Calculated properties

Compound  Case  Theory  Remark  min. C-Al dist. across vacancy [Å]
a Ti vacancy in a stack of amorphous HfO2 between Ti3AlC(001) electrodes  in the electrode's outer plane at interface 1, at a site bonded to 4 Al + 1 C + 1 O, 7.2×10¹³ per cm²  r²SCAN  one site in one model  3.49